First-principles data

According to B3LYP-D4/C-PCM, the aqueous Si(SiH3)3–Cl + F⁻ reaction (Si–Cl scission, cluster model of Si after halogen etching) (microsolvated by 4 extra waters, 1 mol/L etchant, associative route) (remark: this method missed its lab check; rough, as its top isn't a saddle) has a Gibbs energy rise at 25 °C (between the two points that set ωB97M-V's barrier) of 33.5 kJ/mol.

According to r²SCAN-D4//PBE0-D3(BJ), the gas-phase reaction InH2Et → InH3 + C2H4 (remark: not checked against measurements) has an activation enthalpy at 298 K (one step) of 127.9 kJ/mol.

According to ωB97M-V//ωB97X-D3(BJ), the ionizing electron–molecule collision e + Zr(NH2) → NH2 + Zr⁺ + 2e in the gas phase (remark: not checked against measurements; a ground state's spin is unsure; an atom's spin-orbit lowering may be too small) has a thermochemical threshold energy at 0 K of 10.52 eV.

At the r²SCAN on r²SCAN+rVV10 geometries level, a C atom (bonded to H, O and 2 C) of intact adsorbed iPrOH on clean (110) surface of NiAl (adsorption density 1.08 nm⁻²) (remark: the hole is probably overscreened in this small cell) shows a Bader charge of C (with the core hole, counting its charge) of -0.63 e and an adsorbate's gain of Bader electrons with the core hole (which overstates the charge transfer) of 0.42.